We ran PET-MAD-S 1.6 (machine-learned potential) on 21R-silicon carbide [R3m, no. 160] ((0001) in-plane biaxial strain of +1.6%, no out-of-plane cell relaxation) and found that its E_strain is 9.042 meV per atom and its average in-plane stress (σ_xx + σ_yy)/2 (tensile > 0) is 8.447 GPa.

We ran MACE-MPA-0 (machine-learned potential) on Ti4Co7Ge3Si3 [R3m, no. 160] (P = 4 GPa) and found that its cell volume per atom is 12.4 Å3/atom.

When Cd4GeSiO8 [I-4] is calculated with MACE-MPA-0 (machine-learned potential) (remark: without LO-TO splitting), the top zone-centre optical mode is 807 cm⁻¹.

When α′-Ag3In [Pm-3m, no. 221] (+0.8% (111) biaxial strain) is calculated with PET-OMAD-S (machine-learned potential), the softest optical mode frequency at q = 0 (negative if unstable) is 90.16 cm⁻¹.